First-principles data

niobium trialuminide in #139, Nb lattice sites left vacant at random, D022 structure, 3.1 per 100 lattice sites, or 12% of the Nb sites, atoms at rest, averaged over directions by LDA + Kubo-Greenwood on PBEsol geometries (remark: not checked against measurements; the true value may be far higher, owing to localization; the host has few or slow carriers, so it may be off severalfold) -> residual resistivity ρ0 452 μΩ·cm, ratio of residual resistivity ρ0 to defect content 140 μΩ cm per % of sites
the reaction hfac* + H2O2* → Hhfac* + OOH* on Ir(111), Hhfac: hexafluoroacetylacetone (enol), hfac: hexafluoroacetylacetonate by harmonic transition-state theory on optB88-vdW//rev-vdW-DF2 (remark: the same calculation in rev-vdW-DF2 missed its lab check on barriers) -> log10 of the site-normalized backward rate constant in s⁻¹ at unit coverages, 300 °C 12.7
fluorite-type cobalt disilicide, Ga–vacancy pair moving on the Co sublattice, path: the lowest for long-range travel by DFT-r2SCAN (remark: not checked against measurements) -> lowest eigenvalue of the saddle-point elastic dipole tensor relative to the orientation-averaged ground state (positive for lattice expansion) 5.8 eV, middle eigenvalue of ΔP = P_saddle − ⟨P_ground state⟩, with ⟨ ⟩ the average over orientations (positive for lattice expansion) 11.2 eV, largest principal value of the saddle-point elastic dipole tensor relative to the orientationally averaged ground-state dipole tensor (positive for lattice expansion) 12.6 eV
decomposition of surface-bound CH₃C(O)NCH to surface-bound CH₃C(O)NC and hydrogen adatom on Co(0001) by harmonic transition-state theory on rev-vdW-DF2 (remark: this method missed its lab check on barriers) -> base-10 logarithm of the forward reaction rate constant in s⁻¹ at 200 °C 10.1, base-10 logarithm of the forward reaction rate constant in s⁻¹ at 300 °C 10.7, base-10 logarithm of the forward reaction rate constant in s⁻¹ at 400 °C 11.2, log10 of the site-normalized backward rate constant in s⁻¹ at unit coverages, 300 °C 6.8